{"compound": "double perovskite Sr2FeCoO6", "space_group": "Fm-3m, no. 225", "method": "DFT-LDA", "DOS near EF (about ±0.2 eV) [states/eV per atom]": 0.420, "spin polarisation of the electronic states near the Fermi level [%]": -62.56, "largest atomic spin magnetic moment [μ_B]": 2.556}
{"compound": "layered perovskite Rb2MnF4", "method": "DFT (PBEsol)", "electron effective mass [m0]": 0.48}